{"compound": "methylated amorphous SiO2 with 2.8 Si-CH3/nm² and 1.4 OH/nm² (model of SiOCH)", "system": "reaction [CHO2]* + Ru(tmm)(CO)3 → [CHO2]Ru(tmm)(CO)2* + CO (Ru(tmm)(CO)3 = tricarbonyl(trimethylenemethane)ruthenium) at a full inhibitor layer of HCOOH (bound by HCOOH + OH* → CHO2* + H2O; 1.4 per nm²), 1.45 nm² cell", "method": "rev-vdW-DF2//r2SCAN+rVV10", "remark": "not checked against measurements; an unconfirmed saddle; one patch of a glass that a learned potential made; the slab may have a lower form", "transition-state energy relative to the separated reactants [eV]": 1.48, "energy barrier with respect to the adsorbed state [eV]": 1.90}
{"compound": "(In, Sb) co-doped rutile TiO2 with 1 In and 1 Sb on Ti sites in 8 formula units", "system": "lowest arrangement found, stress-free, space group Cm, the ideal rutile cell's axes a ≤ b, single domain at 0 K and fixed strain", "method": "DFT (LDA)", "remark": "the same calculation in r2SCAN+rVV10 missed its lab check; the cell is polar, so this may be a frozen ferroelectric's response; undoped rutile TiO2 comes out much too soft", "secant permittivity along c between ±1 MV/cm": 119, "electric polarisation induced by a 1 MV/cm field in the less polarisable sense of the c axis [μC cm⁻²]": 8.91, "stored energy density at 1 MV/cm along c (stiffer field polarity) [J/cm³]": 4.19, "electric polarisation induced by a 1 MV/cm field in the more polarisable sense of the c axis [μC cm⁻²]": 12.03, "W_st at 1 MV/cm (field along the softer of ±c) [J/cm³]": 6.17}
{"compound": "the aqueous cleavage of the Si-O bond of SiF3-OSi(OH)3 (a cluster model of SiO2) by NH2OH (by its O)", "system": "3 further explicit waters, etchant at 1 mol/L, associative path", "method": "ωB97M-V/SMD//B3LYP-D4", "remark": "this method missed its lab check; the change with temperature is unreliable; a lower path may exist", "activation free energy at 80 °C (largest rise from the reactants or any earlier minimum) [kJ/mol]": 43.4, "log10 of the Eyring rate constant per bond (s⁻¹) at 80 °C and 1 M etchant": 6.4}
{"compound": "HfO2", "space_group": "Pca21", "system": "Ti on Hf's site, net spin 1 μB at charge +1 and 0 μB at charge 0", "method": "DD-r2SCAN", "remark": "the same atoms are lower as another defect; such values missed their lab check", "effective phonon frequency ħΩ for charge state +1 in the +1/0 configuration coordinate diagram [meV]": 28, "E_rel (q = 0, from the q = +1 geometry) [eV]": 1.40, "Huang–Rhys factor for lattice relaxation after the charge-state change +1 → 0, evaluated in charge state 0": 40, "effective phonon frequency ħΩ for charge state 0 in the +1/0 configuration coordinate diagram [meV]": 30, "full width at half maximum of the emission band at 0 K for electron capture at charge +1 [eV]": 0.55}
{"compound": "NH2/NH-terminated β-Si3N4(0001) (6.0 NH2/nm², 6.0 NH/nm²)", "system": "etch step (*N)2(*NH)Sn(NH2) + HF(g) + H2O(g) → (*N)2(*NH)SnF + H2O(g) + NH3(g) (HF replacing NH2, with H2O as the proton's relay; Sn in place of the reacting Si atom), 1.50 nm² cell", "method": "HSE06-D3(BJ)//r2SCAN+rVV10 with a ωB97M-V cluster correction", "remark": "not checked against measurements", "energy change on co-adsorbing the two unreacted molecules (negative means bound) [eV]": -1.28, "reaction energy from separated reactants to separated products [eV]": -0.59, "energy of the adsorbed products relative to the separated reactants [eV]": -1.47, "E(both gaseous products desorbed) − E(both adsorbed) [eV]": 0.88}
{"compound": "amorphous InGaZnO4 (cooled at 3 K/ps)", "system": "O atom (bonded to 3 In and 1 Ga; 3.70 Å from the defect) at interstitial H (charge +1; as a hydroxyl; nearest metals Zn at 2.5 Å, In at 2.6 Å, Ga at 2.9 Å, Zn at 2.9 Å and Zn at 3.1 Å)", "method": "LAK on r2SCAN geometries", "remark": "such values missed their lab check; a learned potential made the glass; includes a lasting rearrangement of the glass; the sign means little, as η is near 1", "¹⁷O quadrupole coupling constant (C_Q) [MHz]": -1.95}
{"compound": "potassium–platinum neutral-atom pair in isolation", "system": "lowest electronic state found, relative to the separate atoms", "method": "scalar-relativistic ωB97M-V", "remark": "not checked against measurements; lacks spin-orbit coupling, which matters here", "two-body interaction energy at 1.6 Å separation [eV]": 7.932, "two-body interaction energy at 1.8 Å separation [eV]": 1.998, "two-body interaction energy at 2 Å separation [eV]": -0.307, "two-body interaction energy at 2.2 Å separation [eV]": -1.215}
{"compound": "gas-phase dissociative ionization e⁻ + GeCl4(PMe3) → GeCl3(PMe3) + Cl⁺ + 2 e⁻", "method": "B2GP-PLYP-D3(BJ)//ωB97X-D3(BJ)", "remark": "not checked against measurements", "minimum energy thermochemically required for the reaction at 0 K [eV]": 16.10}